Simulation summary

crystal  space group  case  functional  result
ordered Li₃Cd₀.₅Zn₀.₅  R3̄m, rhombohedral  biaxially strained by -2.4% in the (0001) plane  GGA-PBE  mean density of states in a window of roughly ±0.2 eV centred on E_F 0.427 states/eV per atom
Ni₅Zn₄Ga  P4/m, tetragonal  ε = -3.6% along [001], all other strain components zero  r²SCAN  mean density of states in a window of roughly ±0.2 eV centred on E_F 0.407 states/eV per atom; E(ε) − E(0) 11.56 meV per atom; uniaxial stress (tension positive) -9.692 GPa